Computed values

amorphous InGaZnO4, Zn atom (bonded to 4 O; 3.55 Å from the defect) at an O vacancy (charge 0; the missing O was bonded to 3 In and 1 Zn; nearest metals Zn at 1.6 Å, In at 2.0 Å, In at 2.3 Å, In at 2.5 Å and Zn at 3.0 Å) by r2SCAN (remark: not checked against measurements; a learned potential made the glass; with the core hole its sign may differ) → initial-state Zn 1s core-level binding energy shift relative to the Zn average in the defect-free film 0.47 eV, initial-state chemical shift of the Zn 1s XPS binding energy from the same atom's defect-free value -0.02 eV
zincblende GaSb (space group F-43m), Ga-site P by r2SCAN+rVV10 → unpaired electron count at charge +2 0.0, unpaired electron count at charge +1 1, unpaired electron count at charge 0 0.0, on-site magnetic moment of P in the +1 charge state, integrated over the PAW sphere 0.11 μB
polar o-phase (Pca21) Hf0.5Zr0.5O2(001) with VN(110) top and bottom contacts shorted together, 8 cation planes thick, ordered alloy, rock-salt VN strained to fit the film, single domain, polarization counted from cubic fluorite, at the interface that the polarization points away from by r2SCAN+rVV10 (remark: not checked against measurements; the electrode is strained by up to 6.4%; an electrode reconstructed; an interface reacted; the film reconstructed here) → N_contacts/A for Hf(film)–N(electrode) 1.3 per nm², closest Hf(film)···N(electrode) contact 2.32 Å, average Hf(film)–N(electrode) contact distance 2.32 Å, N_contacts/A for Zr(film)–V(electrode) 12.6 per nm², closest Zr(film)···V(electrode) contact 2.94 Å, average Zr(film)–V(electrode) contact distance 3.44 Å
Σ11 (113)[1-10] symmetric tilt grain boundary of CaF2-structured CoSi2 with substitutional Cl on Si sites, 1.07 solute atoms per nm² by LAK + Landauer transport (remark: the same calculation in r2SCAN missed its lab check on pure metals' clean boundaries; may not be converged) → change in specific resistance relative to the clean grain boundary 0.16 fΩ m², resistance–area product (RA) 2.22 fΩ m², average electron reflection coefficient 63.8 %, area-normalized Landauer conductance 0.2871 ×10¹⁵ S/m²
polar orthorhombic (Pca21) HfO2 with W on 6.25% of the cation sites and compensating vacancies on 3.12% of the cation sites, stress-free, one quasi-random Hf29W2O64 cell by r2SCAN+rVV10 → cell volume divided by the number of cation sites 32.90 Å³, ⟨δ_polar⟩ of the anions from fluorite sites 0.296 Å
SiO2 on the polar faces of GaN, Ga atom (bonded to 3 N at 1.87 to 1.88 Å; 2.4 Å from the defect's centre; 5.7 Å into the GaN from the interface at the Ga face (0001) of GaN) (the higher in binding energy of 2 such) at an N vacancy (charge +3; 5.9 Å into the GaN from the interface at the N face (000-1) of GaN) in a stack by r2SCAN ΔSCF on HSE06 geometries (remark: atoms' shifts narrowly missed their lab check; one small model of the interface; not converged with the cell's size) → Ga 2p binding energy shift referenced to the average in the interior of defect-free GaN 1.70 eV
a-Al2O3 (7.2 F/nm²), surface Al atom (bonded to 3 O and F, and to Cl of the adsorbate; 3.0 Å below the adsorbate-free surface's top heavy atom) beside reacted HfCl4 (split into Cl3Hf (on F and O) and Cl (on Al)), coverage 0.90 per nm² by PBEsol ΔSCF on r2SCAN+rVV10 geometries (remark: its lab check passed, but had no case like this; one small patch, and a learned potential made the glass; the surface is metastable, as it has a lower form; other products may be lower) → Al 2p3/2 CLS relative to the substrate component -0.16 eV
monolayer MoS2, with one top S in 16 missing, etch step HF(g) → F (on 1 Mo) + H (on 2 Mo) (HF splitting its H-F bond, starting over Mo and S), 1.40 nm² cell by HSE06-D3(BJ)//r2SCAN+rVV10 (remark: not checked against measurements) → reactant adsorption energy (negative if bound) -0.23 eV, reaction energy ΔEr (product relative to isolated reactants) 0.01 eV
monoclinic HfO2, O-site S, on the O site with 3 Hf neighbours at a mean 2.08 Å, net spin 0 μB at charge 0 and 1 μB at charge -1 by DD-r2SCAN + one-dimensional multiphonon theory with HSE06 coupling (remark: from an extrapolated curve; near or past the s-wave limit, so it only shows fast capture; such values missed their lab check badly, and real capture can be far faster) → direct MPE electron capture cross section at 300 K (initial charge 0) 7.8e-14 cm²
amorphous 5:1:6 indium-gallium-zinc oxide, In atom (neighbours O at 2.14, 2.16, 2.16, 2.17 and 2.27 Å; nearest metal Zn at 3.00 Å; 3.46 Å from the defect) at interstitial H (charge 0; as H on metal; nearest metals Zn at 1.8 Å, Zn at 1.8 Å, In at 2.1 Å, Zn at 2.9 Å and In at 3.5 Å) by r2SCAN (remark: a learned potential made the glass; the structure isn't a minimum in HSE06; this method's Ga and In couplings were 30 to 70% too small in two measured radicals; the isotropic part lacks core polarization; this form is never the stable one in HSE06) → isotropic hyperfine constant A_iso of ¹¹⁵In -44.4 MHz, ¹¹⁵In hyperfine coupling tensor principal component (smallest in magnitude) -44.0 MHz, middle eigenvalue of the In-115 hyperfine matrix (ordered by magnitude) -44.3 MHz, largest-magnitude eigenvalue of the In-115 hyperfine matrix -44.8 MHz
a-Si:H with 10 at.% H (H12Si108 model), one Ne atom, at one cell's lowest site, centred 2.27 Å from the nearest atom of the undisturbed glass, closest contact Ne to H 2.35 Å by r2SCAN+rVV10 (remark: not checked against measurements; a learned potential made the glass) → gas insertion energy E_ins (w.r.t. the free gas, negative for binding) -0.06 eV, vibrational zero-point contribution to the solution energy E_sol 0.01 eV
pristine Pt(111), MoCl5 adsorbed on a full inhibitor layer of trimethoxy(propyl)silane (bound by Si(nPr)(OMe)3 → SiC6H15O3* + ½ H2; 1.8 per nm²), less one molecule per cell,, 1.67 nm² cell by transition-state theory on optB88-vdW//r2SCAN+rVV10 (remark: not checked against measurements; its electronic state is in doubt; with estimated vibrations) → activation energy for molecular desorption from the Arrhenius equation at 400 °C 2.94 eV, log10 of the rate coefficient for molecular desorption in s⁻¹ at 250 °C -10.2, log10 of the rate coefficient for molecular desorption in s⁻¹ at 400 °C -3.8, log10 of the rate coefficient for molecular desorption in s⁻¹ at 550 °C 0.2
4H-SiC (space group P63mc), Co on C's site, 4H polytype, quasi-cubic (k) C site, charge +1, Co relaxed off the site, like an interstitial beside a vacancy by r2SCAN → on-site IFC of Co (softest axis) 11.0 eV/Å², middle eigenvalue of the on-site force-constant matrix of Co 22.9 eV/Å², on-site IFC of Co (stiffest axis) 23.4 eV/Å²
a 4-atom W cluster on α-cristobalite SiO2(101) with 4.9 NH2 per nm², lowest form found, unreacted with the surface by PBEsol (remark: the same calculation in r2SCAN+rVV10 missed its lab check; may include a change of the surface itself; rests on an intact structure that is metastable against reacting with the surface; the surface is metastable, as it has a lower form; the flat form isn't level) → binding energy per atom relative to isolated adatoms (positive = bound) 3.86 eV, energy to remove one atom from the cluster as an isolated adatom 5.60 eV, formation energy per metal atom (reference: bulk metal) 4.02 eV, Eb/n relative to isolated gas-phase atoms (positive = bound) 5.13 eV, reaction energy for dissociation into adsorbed fragments of 2 and 2 atoms 5.58 eV
cubic HfN (space group Fm-3m), Hf-site Mo, rich limits set by the pure elements or spontaneous vacancies, ignoring other compounds by r2SCAN (remark: not checked against measurements) → heat of solution of bulk molybdenum at the Hf-rich limit 2.29 eV, heat of solution of bulk molybdenum at the N-rich limit 1.40 eV
amorphous 1:1:2 indium-gallium-zinc oxide, Zn atom (bonded to 4 O; 3.06 Å from the defect) at interstitial H (charge -1; as a hydroxyl; nearest metals Zn at 2.3 Å, Zn at 2.4 Å, In at 2.5 Å, Zn at 2.8 Å and Zn at 3.1 Å) by r2SCAN (remark: not checked against measurements; a learned potential made the glass; metals trap two of the electrons, and in HSE06 such forms are almost never as stable as charge +1; without the cell's charged background, about 0.2 eV higher per unit of positive charge; with the core hole its sign may differ) → initial-state Zn 1s core-level binding energy shift relative to the Zn average in the defect-free film 0.20 eV, initial-state chemical shift of the Zn 1s XPS binding energy from the same atom's defect-free value -0.09 eV
hexagonal Ru (space group P63/mmc), jump of one solute Zn atom into a neighboring Ru vacancy, 2.64 Å jump with fractional vector 0.33, 0.67, 0.5 by RPBE (remark: not checked against measurements) → forward hop barrier 0.81 eV
gas-phase reaction MoHBr3 → MoBr2 + HBr by ωB97M-V (remark: not checked against measurements; unsure, as CCSD(T) disagrees; spin-contaminated; the products need a change of spin) → one-step enthalpy of the transition state relative to the reactants at 298 K 235.8 kJ mol⁻¹, one-step Gibbs energy of the transition state relative to the reactants at 298 K and 1 bar 228 kJ mol⁻¹, one-step Gibbs energy of the transition state relative to the reactants at 500 K and 1 bar 223 kJ mol⁻¹, one-step Gibbs energy of the transition state relative to the reactants at 700 K and 1 bar 219 kJ mol⁻¹, Δ‡S (one step, 298 K, 1 bar) 28 J/(mol K)
Si(100)-(2×1), with one F on each dimer atom, etch step (*Si)2(*SiF)SiF + ClF(g) → (*Si)(*SiF)SiF2 + *SiCl (ClF breaking the Si-Si back bond), 1.18 nm² cell by HSE06-D3(BJ)//r2SCAN+rVV10 (remark: r2SCAN+rVV10 missed its lab check on barriers; a lower path may exist) → energy barrier from the adsorbed reactants to the transition state 0.70 eV, relative TS energy (separated reactants = 0) 0.47 eV, reverse activation energy 4.25 eV, effective barrier (largest energy rise from an earlier to a later state along the pathway) 0.70 eV
an isolated pair of neutral He and Mn atoms, lowest electronic state found, relative to the separate atoms by scalar-relativistic PBE0 (remark: not checked against measurements) → interaction energy ΔE_int at 0.6 Å 73.13 eV, interaction energy ΔE_int at 0.7 Å 45.64 eV, interaction energy ΔE_int at 0.8 Å 29.10 eV, interaction energy ΔE_int at 0.9 Å 18.72 eV, interaction energy ΔE_int at 1 Å 12.27 eV, interaction energy ΔE_int at 1.1 Å 8.325 eV
gas-phase reaction Al(acac)I2 → Al(CH3)I2 + CH3C(O)CHCO, acac: acetylacetonate by r2SCAN+rVV10//PBE0-D3(BJ) (remark: not checked against measurements) → enthalpy of reaction at 298 K 359.7 kJ mol⁻¹
gas-phase ligand exchange via proton transfer NbF5 + (CH3)2NNH2 → Nb(CH3N(CH3)NH)F4 + HF by ωB97X-D3(BJ) → d(Nb-F) for the reacting bond of reactant 1 1.87 Å, MBO of the reacting Nb–F bond in reactant 1 0.93, Hirshfeld charge of Nb in the first reactant 1.16 e, reacting H-N bond distance in reactant 2 1.01 Å, Mayer bond order of the reacting H-N bond in the second reactant 0.99
hexagonal Co (space group P63/mmc), cleavage through a sheet of Cu on Co sites in the (0001) plane, 4.78 Cu per nm² or 1 per 4 primitive cells of the plane, neutral cell, cut between atomic planes 1.98 Å apart by RPBE on rescaled PBEsol geometries (remark: not checked against measurements) → relaxed cleavage energy (sum over both faces) 3.51 J/m²
TiSi2 (space group Cmcm), W on Ti's site by RPBE (remark: not checked against measurements) → formation energy above that of the most favorable W site, at the Ti-rich extreme where the formation energy of a native defect falls to zero 0.27 eV, formation energy above that of the most favorable W site, at the Si-rich extreme where the formation energy of a native defect falls to zero 0.00 eV, formation energy relative to the most stable W site, at the midpoint of the chemical potential range 0.00 eV